Calculated properties

Calculations on monoclinic Ag2InSn (space group P2/m, monoclinic) (1 + 1 superlattice) with r2SCAN meta-GGA yield a formation energy per atom of 0.07 eV atom⁻¹.